Computed values

compound  method  remark  standard deviation over sites of the Fermi level, counted upwards from the conduction band minimum, at which the ion takes two electrons and parts into a neutral O vacancy and a distant ion (charge +1) [eV]
F_O defect in a-In-Ga-Zn-O with a cation ratio of In:Ga:Zn = 3:2:1  HSE06 (relaxed in HSE06)  a learned potential made the glass; not checked against measurements; some of the neutral vacancies are shallow in r2SCAN, and may ionise in a larger cell  0.15